{"compound": "fluorinated wurtzite ZnO(10-10), with 11.9 F per nm²", "system": "surface O atom (bonded to 2 Zn, and to Cl of the adsorbate; 1.6 Å below the adsorbate-free surface's top heavy atom) beside reacted ClF3 (split into ClF2 (on O and Zn) and F (on Zn)), coverage 0.75 per nm²", "method": "r2SCAN+rVV10", "remark": "the surface is metastable, as it has a lower form; other products may be lower", "shortest bond length O-Zn [Å]": 2.06, "longest bond length O-Zn [Å]": 2.07, "bond length O-Cl (to the adsorbate) [Å]": 1.65}